DFT results

transition-state theory on rev-vdW-DF2//r2SCAN+rVV10 gives bis(ethylcyclopentadienyl)ruthenium adsorbed on a full inhibitor layer of isopropanol (bound by iPrOH → C3H7O* + ½ H2; 3.8 per nm²) on bare Ru(0001) (1.57 nm² cell, gas at 10 Pa) (remark: not checked against measurements; with estimated vibrations) a log10 of the equilibrium site occupancy (fraction of sites) by the intact molecule at 250 °C, neglecting reactions of -10.0. transition-state theory on HSE06-D3(BJ)//r2SCAN+rVV10 predicts that butanal adsorbed on amorphous Al2O3 with 7.2×10¹⁴ OH/cm² (1.11 nm² cell, gas at 10 Pa) (remark: not checked against measurements; includes a surface proton's move; one patch of a glass that a learned potential made; the slab has a lower form) has a log10 of the equilibrium site occupancy (fraction of sites) by the intact molecule at 250 °C, neglecting reactions of -3.6. transition-state theory on rev-vdW-DF2//r2SCAN+rVV10 predicts that H2 adsorbed on β-Si3N4(0001) with 6.0 OH and 6.0 NH per nm², carrying the product of O-H* + MoCl5 → O-MoCl4* + HCl (1.50 nm² cell, gas at 10 Pa) (remark: not checked against measurements; the precursor's own reaction is doubtful; the slab has a lower form) has a log10 of the equilibrium site occupancy (fraction of sites) by the intact molecule at 250 °C, neglecting reactions of -6.9. transition-state theory on optB88-vdW//r2SCAN+rVV10 predicts that ZrCl4 adsorbed on a full inhibitor layer of butanethiol (bound by BuSH → C4H9* + S* + ½ H2; 2.7 per nm²), less one molecule per cell, on pristine W(110) (1.48 nm² cell, gas at 10 Pa) (remark: not checked against measurements; with estimated vibrations) has a log10 of the equilibrium site occupancy (fraction of sites) by the intact molecule at 250 °C, neglecting reactions of 0.0.